{"compound": "reaction Si3H8(a) + F(a) → SiH3SiH2SiH2(a) + HF(a) on Si-terminated (111) C54-TiSi2 precovered to 13.2 F per nm²", "system": "supercell area of 1.36 nm²", "method": "harmonic transition-state theory on optB88-vdW//rev-vdW-DF2", "remark": "the same calculation in rev-vdW-DF2 missed its lab check on clean surfaces' barriers; the surface itself rearranges; the layer rearranges into a lower form than its reference; it may split as it lands; the layer has a lower arrangement that the search missed; the barrier may be too high, as the path starts above the reactants' lowest state; the search may have missed a lower arrangement of the layer; may include a further rebuilding of the surface; the layer is metastable; may be too fast, as any rise to the separated fragments isn't counted", "log10 of the forward rate constant in s⁻¹ (200 °C, per site at unit coverages)": -16.1, "log10 of the forward rate constant in s⁻¹ (300 °C, per site at unit coverages)": -11.2, "log10 of the forward rate constant in s⁻¹ (400 °C, per site at unit coverages)": -7.8}
{"compound": "pristine AlN(10-10)", "system": "recoil ejection of Al from the surface, cell 0.93 nm², 0 K, Al lying 0.21 Å below the highest atom (3 Al-N bonds to the surface) recoiling with 22.91 eV at 50° from the outward normal, azimuth random and open, single trajectory", "method": "r2SCAN molecular dynamics", "gain in potential energy (at 6.52 fs) [eV]": 3.23, "gain in potential energy (at 12.84 fs) [eV]": 5.26, "gain in potential energy (at 19.57 fs) [eV]": 6.82, "gain in potential energy (at 27.65 fs) [eV]": 8.31, "gain in potential energy (at 36.16 fs) [eV]": 9.53, "gain in potential energy (at 46.05 fs) [eV]": 10.67}